## InGa₂Sb₃ (Imm2), +2% (001) biaxial strain, out-of-plane dimension fixed
DFT (PBEsol) results
energy relative to the unstrained structure: 7.483 meV/atom
direction-averaged in-plane stress σ_ip (positive for tension): 1.959 GPa

## Si5GeN8 (Pm), +3% biaxial strain in the (001) plane
DFT (PBE) results
average volume per atom: 11 Å³/atom